Within r²SCAN, rhombohedral ScTi6Sn4 in R-3m is found to have a magnetic moment per atom of 0.6 μ_B/atom. Within r2SCAN with spin–orbit coupling, trigonal Ce2PoO6 in P-3m1 is found to have a spin splitting of the valence band of 0.00 meV, a valence-band spin-splitting strength αv of 0.00 eV Å, a spin splitting of the conduction band of 0.00 meV and a conduction-band spin-splitting coefficient α of 0.00 eV Å. Within r²SCAN, Sr4MgAg3 in Pmm2 is found to have a shear modulus of elasticity of 12.1 GPa, a modulus of elasticity in tension of 31.5 GPa, a ν of 0.30, a ρ of 4.33 g/cm3, a bulk modulus −V(∂P/∂V) of 26.3 GPa and a universal anisotropy factor AU of 0.71. Sr2PtCu in Amm2 was studied in r²SCAN, where its mean Bader atomic volume of strontium equals 21.5 Å³, its mean Bader atomic volume of platinum equals 37.2 Å³ and its mean Bader atomic volume of copper equals 28.1 Å³. monoclinic RbAsS3 in P21 was studied in HSE, where its calculated VBM–CBM gap equals 2.7 eV. orthorhombic AgBi2CuSe4 in Pmn21 was studied in HSE, where its calculated minimum direct band gap equals 1.25 eV, its calculated band gap with SOC equals 0.70 eV and its calculated direct band gap with SOC equals 0.98 eV. monoclinic C14H19NO4S in P21 was studied in r2SCAN+rVV10 shifted to the HSE06 gap, where its refractive index at 589 nm at 27° to the c axis equals 1.67, its RI at 589 nm (along b) equals 1.73 and its index of refraction at 589 nm along a principal axis tilted 23° from a equals 1.77. tetragonal BaCa2YPd in P4/mmm was studied in r²SCAN, where its atomic volume equals 38 Å³/atom. triclinic Tl2Cr2O7 in P-1 was studied in r2SCAN shifted to the HSE06 gap, where its direct-transition absorption onset at α = 1 × 10⁴ cm⁻¹ equals 3.15 eV, its calculated onset energy in excess of the band gap Eg equals 0.06 eV, its direct-transition absorption onset at α = 10 × 10⁴ cm⁻¹ equals 3.25 eV, its direct-transition absorption coefficient α(589 nm) equals 0.00 per μm and its limiting efficiency of a 0.5-micrometre-thick solar cell based on the direct absorption spectrum equals 3.0 %. tetragonal Y2Rh4GaGe3 in P-4m2 was studied in r²SCAN, where its spectral width of the hyperbolic regime equals 0.00 eV and its avg. Im ε_inter for λ from 800 to 2500 nm equals 37. orthorhombic WO(P2O7) in Pnma was studied in r2SCAN+rVV10, where its intralayer electron effective mass equals 0.95 m0, its electron density-of-states effective mass equals 5.0 m0, its effective density of states for electrons at T = 300 K equals 2.8e+20 cm⁻³, its energy difference between the first and second conduction bands equals 0.00 eV, its valence-band hole effective mass equals 8.2 m0 and its in-plane hole mass equals 7.9 m0. Within r²SCAN, orthorhombic PuRe2SiC in Cmcm is found to have a mean Bader atomic volume of plutonium of 18.9 Å³, a mean Bader atomic volume of rhenium of 17.2 Å³, a mean Bader atomic volume of silicon of 13.3 Å³ and a mean Bader atomic volume of carbon of 12.1 Å³.